Formula  Space group  System  Functional  Remark  Result
Ni2Al3  P-3m1  titanium diffusing by the vacancy mechanism, substitutional on the Al site, paired with an Al vacancy, chemical potentials limited by the elemental phases or spontaneous vacancy formation, competing compounds neglected  DFT-r2SCAN  this method missed its lab check; an upper bound; diffusion in real samples may be far faster  diffusion activation energy at the equilibrium vacancy concentration under Ni-rich conditions 2.85 eV; diffusion activation energy at the equilibrium vacancy concentration under Al-rich conditions 3.92 eV
Al  Fm-3m  yttrium diffusing by the vacancy mechanism, replacing aluminum, with an aluminum-site vacancy as its partner  RPBE on r2SCAN geometries  the same calculation in r2SCAN missed its lab check on differences between solutes  Q with thermal equilibrium vacancies 0.88 eV; extrinsic diffusion activation energy (fixed vacancy concentration) 0.33 eV
TaC  Fm-3m  cadmium diffusing by the vacancy mechanism, substitutional on the Ta site, paired with a Ta vacancy, chemical potentials limited by the elemental phases or spontaneous vacancy formation, competing compounds neglected  PBEsol on r2SCAN geometries  the same calculation in r2SCAN missed its lab check; an upper bound; diffusion in real samples may be far faster  diffusion activation energy at the equilibrium vacancy concentration under Ta-rich conditions 8.65 eV; diffusion activation energy at the equilibrium vacancy concentration under C-rich conditions 8.22 eV
RuSi  Pm-3m  tin diffusing by the vacancy mechanism, Sn_Ru + V_Ru start, lowest-energy pair with Sn on the Si site, rich limits from the elemental phases or spontaneous vacancy formation, competing phases ignored  PBEsol on r2SCAN geometries  the same calculation in r2SCAN missed its lab check; may not be converged with the cell's size; an upper bound; diffusion in real samples may be far faster  diffusion activation energy at the equilibrium vacancy concentration under Ru-rich conditions 4.45 eV; diffusion activation energy at the equilibrium vacancy concentration under Si-rich conditions 3.53 eV
RuAl  Pm-3m  zirconium diffusing by the vacancy mechanism, substitutional on the Al site, paired with an Al vacancy, chemical potentials limited by the elemental phases or spontaneous vacancy formation, competing compounds neglected  DFT-r2SCAN  this method missed its lab check; a structure wasn't relaxed in its final electronic state; an upper bound; the vacancy wasn't relaxed in its final electronic state; diffusion in real samples may be far faster  diffusion activation energy at the equilibrium vacancy concentration under Ru-rich conditions 5.65 eV; diffusion activation energy at the equilibrium vacancy concentration under Al-rich conditions 7.07 eV